Sr₂Ca₂Pt₃ (R3̄m) by r²SCAN → states at Fermi level with spin-orbit coupling 0.26 per eV per atom
Gd3OsAl3Ge2 (P-62m) by r²SCAN → states at Fermi level with spin-orbit coupling 0.22 per eV per atom
NaLi2SiF8 (P2/m) by r²SCAN → electron effective mass 5.10 m_e
C30H30N2O16Y2 (P-1) by r²SCAN+rVV10 → elastic constant (C11) 48.5 GPa, elastic constant (C12) 21.6 GPa, elastic constant (C13) 26.6 GPa, elastic constant (C22) 62.6 GPa, elastic constant (C23) 13.0 GPa, elastic constant (C33) 24.0 GPa